Computed values

Si(CN2)2 (Pn-3m)
functional: r2SCAN+rVV10
formation energy per atom: -0.20 eV/atom

GaCo₂F₇ (#20)
functional: r2SCAN+U
volume: 11.4 Å³ per atom

PdZrO3 (P-1)
functional: PET-MAD, harmonic, on a structure that the potential relaxed and DFT didn't
lowest Γ-point optical phonon frequency from a machine-learned potential (negative if imaginary): 17 cm-1
ω_max(Γ) (MLIP, no LO-TO splitting): 740 cm-1
lowest vibrational wavenumber among modes that double the unit cell (machine-learned force field, negative when imaginary): 8 cm-1
frequency of the most unstable phonon mode with a machine-learned interatomic potential (negative, or 0 if all modes are stable): 0 cm-1
phonon ω_max (MLIP): 740 cm-1
average vibrational frequency calculated with a machine-learned force field: 361 cm-1

WAu₂SiTe₅ (#2)
functional: r2SCAN+rVV10
volume: 28.0 Å³ per atom

Ni3SiH (Pm-3m), (211) surface, no spin
functional: r²SCAN
WF: 4.77 eV

Cu₃CrW₂ (#1)
functional: r²SCAN
ρ: 12.58 g cm⁻³
energy relative to competing phases: 87 meV/atom
cohesive energy: 5.10 eV/atom
DOS at the Fermi level: 0.33 per eV per atom

Ta₁₇CrN₉ (#1)
functional: r²SCAN
modulus of rigidity (G): 157 GPa
E-modulus: 398 GPa

Zr₃Se₅ (#9)
functional: r2SCAN+rVV10
total magnetic moment per atom: 0.00 Bohr magnetons per atom